Calculated properties

Task: estimate the SevenNet-l3i5 (machine-learned potential) result for the (0 1 0) face of Nb2AsP in Imm2 (film thickness 5.1 Å).
Answer: surface energy 2.15 J/m²

Q: What does PBEsol give for a Sc_Ti center in TiTaAl6 in Cmmm (site fraction 1/4)?
A: The density of states within about 0.4 eV of the Fermi level is 0.326 states/eV per atom.

Q: What does LDA give for a sheet of MoSeTe in P63mc (2 layers) (remark: doubtful)?
A: The electron affinity is 4.98 eV.

Q: What does HSE06 give for a sheet of Bi4Sb2Se9 (remark: doubtful: it includes the strain energy of another functional's geometry)?
A: The energy of mixing from Sb2Se3 and Bi2Se3 as such sheets is -4.379 meV/atom.

Q: What does PBEsol give for Cl substituting for N (next to 6 Ti) in Ti3CrN4 in Pm-3m (12.5% Cl)?
A: The density of states within about 0.4 eV of the Fermi level is 0.293 states/eV per atom, the spin polarisation near the Fermi level is -1.07 %, the net spin moment of the cell is 5.377 μB and the largest spin moment on one atom is 2.276 μB.

Q: What does LDA give for a neutral C vacancy (next to 2 Nb and 3 Ta) in TaNbC2 in P-6m2 (32-atom cell, from the pure elements) (remark: doubtful: it includes the strain energy of another functional's geometry)?
A: The formation energy is 1.99 eV.

Q: What does PBE+D3(BJ) give for the (11-20) surface of AlInO3 in R3c (7.8 Å film)?
A: The calculated band gap is 1.67 eV.

Q: What does PBE give for the (11-20) face of Sr2H3I in P-3m1 (film thickness 8.5 Å)?
A: The ionization energy is 3.90 eV.

Task: estimate the LDA result for L21 LuAu2In.
Answer: density of states within about 0.4 eV of the Fermi level 0.380 states/eV per atom

Q: What does PBEsol give for a Nb_Al^{0} center in Nb2CuAl in Pmmm (supercell size: 32 atoms)?
A: The mean outward shift of the defect site's first shell of neighbours is -0.001 Å and the largest shift of a host atom is 0.082 Å.

Task: estimate the PBE result for the (1 0 0) face of BiSi2NbO8 in I-4m2 (film thickness 6.9 Å).
Answer: calculated smallest direct gap 2.154 eV

Q: What does PBE give for WCu5 in P6322?
A: The calculated band gap is 0.00 eV.

Task: estimate the PBEsol result for the (1 1 0) face of B1 lithium chloride (film thickness 14.3 Å).
Answer: ionization energy 6.69 eV

Q: What does PET-OMat-S (machine-learned potential) give for the (1 0 0) face of Pb3CdTe4 in C2/m (film thickness 21.9 Å)?
A: The surface energy is 0.30 J/m².

Task: estimate the PBEsol result for Ni4GeSi in Pmn21.
Answer: lattice constant a 3.732 Å, lattice constant b 5.006 Å, lattice constant c 7.092 Å, density 8.407 g/cm³, mean distance to the nearest neighbour 2.323 Å and mean distance from Ni to its 13 nearest neighbours 2.554 Å

Q: What does r2SCAN+D3(BJ) give for a sheet of Janus SnSSe in P3m1 (N = 3 layers) (remark: doubtful)?
A: The electron affinity is 5.03 eV.